Simulation summary

* substitutional F at the O site in amorphous InGaZnO4 quenched at 270 K/ps, in place of an O atom that was bonded to two Zn (1.87, 1.98 Å) and two In (2.08, 2.22 Å): HSE06 (remark: a learned potential made the glass; not checked against measurements; one site in one model) Fermi level, counted upwards from the conduction band minimum, at which the ion takes two electrons and parts into a neutral O vacancy and a distant ion (charge +1) 0.68 eV